The reaction O-Ta(NtBu)(NMe2)2* + NH3 → O-Ta(NtBu)(NH2)(NMe2)* + HNMe2 (co-reactant's ligand exchange; following O-H* + Ta(NtBu)(NMe2)3 → O-Ta(NtBu)(NMe2)2* + HNMe2; the grafted Ta is bonded to one O of the surface) on α-cristobalite SiO2(101) with 4.9 single silanols per nm² (1.63 nm² cell) was studied in HSE06-D3(BJ)//r2SCAN+rVV10 (remark: r2SCAN+rVV10 missed its lab check on barriers; a lower path may exist), where its reaction barrier with respect to the adsorbed initial state equals 0.91 eV, its transition-state energy relative to the separated reactants equals 0.32 eV, its reverse barrier height measured from the adsorbed product state equals 0.65 eV and its maximum rise in energy from any state to a later one on the full reaction and desorption profile equals 0.91 eV.